Computed values

gaseous CF3NF2⁺, doublet, cation of: pentafluoromethylamine
functional: ωB97X-D3(BJ)
shortest C–F bond length: 1.276 Å
longest C-F bond: 1.282 Å
d(C–N): 1.737 Å
N-F bond distance: 1.288 Å

gaseous CH2FCHF, name: 1,2-difluoroethyl radical
functional: ωB97X-D3(BJ)
shortest C–F bond length: 1.338 Å
longest C-F bond: 1.409 Å
C–C distance: 1.470 Å
shortest C–H bond length: 1.084 Å
longest C-H bond: 1.093 Å

gaseous c-C5F8⁻, doublet, anion of: octafluorocyclopentene
functional: ωB97X-D3(BJ)
shortest C–F bond length: 1.359 Å
longest C-F bond: 1.394 Å
shortest bond distance r(C–C): 1.416 Å
d_max(C–C bond): 1.562 Å

gaseous c-C3F6O, name: hexafluoropropylene oxide
functional: ωB97X-D3(BJ)
shortest C–F bond length: 1.325 Å
longest C-F bond: 1.336 Å
shortest bond distance r(C–C): 1.454 Å
d_max(C–C bond): 1.530 Å
shortest C–O bond length: 1.376 Å
longest C-O bond: 1.414 Å

gaseous CF2CFCF2⁻, singlet, anion of: pentafluoroallyl radical
functional: ωB97X-D3(BJ)
shortest C–F bond length: 1.334 Å
longest C-F bond: 1.434 Å
shortest bond distance r(C–C): 1.330 Å
d_max(C–C bond): 1.479 Å

gaseous CHF=CF⁺, singlet, cation of: 1,2-difluorovinyl radical
functional: ωB97X-D3(BJ)
remark: a ground state's spin is unsure
shortest C–F bond length: 1.211 Å
longest C-F bond: 1.295 Å
C–C distance: 1.298 Å
C-H bond distance: 1.099 Å

gaseous 2-C5F8⁺, doublet, cation of: octafluoro-2-pentyne
functional: ωB97X-D3(BJ)
shortest C–F bond length: 1.284 Å
longest C-F bond: 1.331 Å
shortest bond distance r(C–C): 1.214 Å
d_max(C–C bond): 2.127 Å

gaseous C7F8, name: octafluorotoluene
functional: ωB97X-D3(BJ)
shortest C–F bond length: 1.331 Å
longest C-F bond: 1.346 Å
shortest bond distance r(C–C): 1.392 Å
d_max(C–C bond): 1.522 Å

gaseous c-C5F8, name: octafluorocyclopentene
functional: ωB97X-D3(BJ)
shortest C–F bond length: 1.319 Å
longest C-F bond: 1.348 Å
shortest bond distance r(C–C): 1.335 Å
d_max(C–C bond): 1.566 Å

gaseous C6HF5⁻, doublet, anion of: pentafluorobenzene
functional: ωB97X-D3(BJ)
shortest C–F bond length: 1.367 Å
longest C-F bond: 1.433 Å
shortest bond distance r(C–C): 1.367 Å
d_max(C–C bond): 1.415 Å
C-H bond distance: 1.081 Å

gaseous 1,3,5-C6H3F3⁺, doublet, cation of: 1,3,5-trifluorobenzene
functional: ωB97X-D3(BJ)
shortest C–F bond length: 1.292 Å
longest C-F bond: 1.308 Å
shortest bond distance r(C–C): 1.359 Å
d_max(C–C bond): 1.429 Å
C-H bond distance: 1.083 Å

gaseous CH2FCHF2, name: 1,1,2-trifluoroethane
functional: ωB97X-D3(BJ)
shortest C–F bond length: 1.364 Å
longest C-F bond: 1.381 Å
C-H bond distance: 1.093 Å
C–C distance: 1.515 Å